Calculated properties

An O atom (in HMgO; bonded to H and Mg) of the adsorbed product of the step O-Mg(C5H5)* + H2O → O-Mg(OH)* + CpH (earlier: MgCp2 binds at O-H and loses Cp as CpH) on hydroxyl-terminated MgO(111) with 13.1 bridging OH groups per square nanometer (surface concentration Γ = 1.09 nm⁻²) was studied in r2SCAN on r2SCAN+rVV10 geometries (remark: the product may have lower forms), where its Bader charge on O in the ground state equals -1.47 e, its Q_Bader of O (final state, incl. core-hole charge) equals -0.97 e and its ΔN_Bader of the adsorbate (core-hole state minus ground state, overestimates charge transfer) equals 0.10.
Within r2SCAN on r2SCAN+rVV10 geometries, a surface O atom (bonded to H and 2 Al; donating an H bond to O; 2.5 Å below the adsorbate-free surface's top heavy atom) beside intact adsorbed pyrrole on non-crystalline Al2O3 carrying 7.2 OH per nm² of surface (surface concentration Γ = 0.90 nm⁻²) (remark: one small patch, and a learned potential made the glass; the surface is metastable, as it has a lower form; a bond of the surface opens) is found to have a Bader charge on O in the ground state of -1.57 e and a Q_Bader of O (final state, incl. core-hole charge) of -0.91 e.